Q: What does HSE06 (partly with r2SCAN force constants) + T-matrix and Boltzmann transport give for a substitutional P impurity at the Si site in 4H-silicon carbide (4H phase, silicon k position, q = +1, 1×10²⁶ defects/m³, no scattering by free electrons or holes) (remark: the same calculation in r2SCAN missed its lab check on dopants that give free carriers; the defect's scattering is probably a little low)?
A: The average defect scattering rate of 2 THz phonons from the force-constant difference alone is 0.0037 ns⁻¹, the average defect scattering rate of 3 THz phonons from the force-constant difference alone is 0.020 ns⁻¹, the average defect scattering rate of 4 THz phonons from the force-constant difference alone is 0.071 ns⁻¹, the average defect scattering rate of 6 THz phonons from the force-constant difference alone is 0.55 ns⁻¹, the average defect scattering rate of 8 THz phonons from the force-constant difference alone is 3.6 ns⁻¹ and the average defect scattering rate of 12 THz phonons from the force-constant difference alone is 10 ns⁻¹.